[mBEEF] Zr2AgS4 (I41/amd), Sc atom occupying a Zr lattice site (Sc_Zr), 1 out of 8 (remark: doubtful: it includes the strain energy of another functional's geometry): energy of substitution = -1.1 eV
[DFT-PBEsol] Zr5Si3 (Fmmm), Mo atom occupying a Zr lattice site (Mo_Zr) (14-fold site), 1 out of 20: energy of substitution = 0.2 eV
[HSE06+D3(BJ)] ZrSnSe4 (Pmn21), Ta atom occupying a Zr lattice site (Ta_Zr), 1 out of 4: energy of substitution = 1.7 eV
[DFT-HSE06] Sc2S3 (scandium(III) sulfide), Bi atom occupying a S lattice site (Bi_S) (3-fold site) in a sheet, 1 out of 21 (remark: doubtful: it includes the strain energy of another functional's geometry): energy of substitution = 3.9 eV
[r2SCAN+rVV10] Ta9Co2S6 (P-62m), Fe substituting for Co, 1 in 4: energy of substitution = 0.5 eV
[DFT-HSE06] Y4CuSn8 (Pmm2), Lu atom occupying an Y lattice site (Lu_Y) (site 2 of 4), 1 out of 8: energy of substitution = 0.4 eV
[PET-OMat-S+D3(BJ) (machine-learned potential)] SnGe2SiSe8 (P2), Cl atom occupying a Se lattice site (Cl_Se) (next to 1 Si and 1 Sn), 1 out of 16 (remark: doubtful: it relaxed to a cell whose proportions differ from the given one's by over 8%): energy of substitution = -0.5 eV
[DFT-HSE06] HgZn5Te6 (R3), As atom occupying a Te lattice site (As_Te) (site 2 of 4), 1 out of 12: energy of substitution = 1.7 eV
[r2SCAN+SOC] body-centered tetragonal indium, Hg at a substitutional site (Hg_In), 1 out of 32 (remark: doubtful: it includes the strain energy of another functional's geometry): energy of substitution = 0.0 eV
[DFT-r2SCAN] Pd3Cu3In2 (Pmmm), Pb atom occupying an In lattice site (Pb_In), 1 out of 8: energy of substitution = 1.2 eV
[DFT-HSE06] Ga5AlAsSb5 (Pm), B atom occupying a Ga lattice site (B_Ga) (site 5 of 5), 1 out of 20: energy of substitution = 2.4 eV
[SCAN+rVV10] Cd5ZnS2Te4 (P1), P atom occupying a Te lattice site (P_Te) (site 3 of 4), 1 out of 8 (remark: doubtful: it includes the strain energy of another functional's geometry): energy of substitution = 1.4 eV
[DFT-r2SCAN] Nb3Ir (Pm-3n), Re substituting for Nb, 1 in 24: energy of substitution = 0.5 eV
[optPBE-vdW] Sc4AsTe3 (Cmmm), Sb substituting for As, 1 in 4: energy of substitution = 1.0 eV
[rev-vdW-DF2] Mo4S2SeTe5 (P3m1), As atom occupying a S lattice site (As_S) (site 2 of 2), 1 out of 6: energy of substitution = 1.3 eV
[DFT-PBEsol] LaScNi4 (F-43m), Zr atom occupying a Sc lattice site (Zr_Sc), 1 out of 4: energy of substitution = 0.6 eV
[PET-OMat-S (machine-learned potential)] IrSn (P-3m1), Lu substituting for Sn, 1 in 18: energy of substitution = -0.9 eV
[MS1] cinnabar-type mercury selenide, Nb atom occupying a Hg lattice site (Nb_Hg), 1 out of 12 (remark: doubtful: it includes the strain energy of another functional's geometry): energy of substitution = 1.0 eV
[PET-OMat-S (machine-learned potential)] Y3Cu4Si4 (C2/m), Li atom occupying a Cu lattice site (Li_Cu), 1 out of 12: energy of substitution = 0.1 eV
[OFR2] MgCdS2 (P-4m2), Zn atom occupying a Mg lattice site (Zn_Mg), 1 out of 8 (remark: doubtful: it includes the strain energy of another functional's geometry): energy of substitution = 1.3 eV
[SevenNet-l3i5 (machine-learned potential)] LaLuO3 (lanthanum lutetium oxide) (Pnma), Y atom occupying a Lu lattice site (Y_Lu), 1 out of 8: energy of substitution = 0.6 eV
[DFT-r2SCAN] Na3Ca2TaO6 (Fddd), Cl substituting for O (site 1 of 2), 1 in 12: energy of substitution = 4.1 eV
[DFT-r2SCAN] gamma-trititanium pentoxide, F atom occupying an O lattice site (F_O) (site 1 of 3), 1 out of 20: energy of substitution = 0.6 eV
[PET-OMat-S (machine-learned potential)] L12 Ni3Fe (Pm-3m), Pd atom occupying a Ni lattice site (Pd_Ni), 1 out of 24: energy of substitution = 0.2 eV